First-principles data

compound; space group; functional; remark; result
PbReO₄Cl; No. 12; r2SCAN+rVV10; -; "energy above hull (E_hull) 54 meV per atom; cohesive energy of the solid 5.05 eV atom⁻¹; calculated density 5.60 g/cc; formation energy with SOC -1.593 eV atom⁻¹"
Ba2InGa7; P-4m2; r²SCAN; -; "mean atoms-in-molecules (AIM) basin volume for Ba 26.5 Å³; mean atoms-in-molecules (AIM) basin volume for In 24.9 Å³; mean atoms-in-molecules (AIM) basin volume for Ga 22.1 Å³"
LaRhSe; P3m1; r²SCAN; -; "elastic constant C11 173 GPa; elastic constant C12 136 GPa; elastic constant C13 58.2 GPa; elastic constant C33 150 GPa; elastic constant C44 38.9 GPa; elastic constant C14 -0.2 GPa"
Sr3PuO6; R-3; HSE; -; computed VBM–CBM gap 2.80 eV
CePtSb; No. 216; r2SCAN+rVV10; -; "Ce spin moment magnitude (with SOC) 0.89 μB; net spin magnetisation including spin-orbit coupling 0.99 μB per formula unit"
Li₂NdTmSe₄; No. 10; r²SCAN; -; energy offset between the first and second valence bands 0.06 eV
Pr2(C2O4)3·6H2O; P21/c; HSE; 4f levels left out; computed minimum direct energy gap 5.26 eV
V₂FeRu; No. 123; r²SCAN; -; "m(V) -0.45 μB; m(Fe) 2.25 μB; m(Ru) 0.13 μB"
SrZnOTe; Pnma; r²SCAN; -; "Zn quadrupolar coupling magnitude 23.3 MHz; Zn NQR frequency ν_NQR (highest line) 6.96 MHz; electric field gradient (EFG) Vzz at oxygen nuclei 8.12 ×10²¹ V/m²; EFG asymmetry parameter η at the O site 0.39; O quadrupolar coupling magnitude 5.03 MHz; O NQR frequency ν_NQR (highest line) 1.47 MHz"
KPu₄S₈; No. 12; r2SCAN+rVV10; -; "magnetisation μ0M 0.47 T; spin polarization ratio at the Fermi level 100 %"
Lu₅NiPb₃; No. 193; r²SCAN; -; computed band-gap energy (incl. SOC) 0.00 eV
C36H42Cr; C2; r2SCAN+rVV10; -; bulk modulus K 10 GPa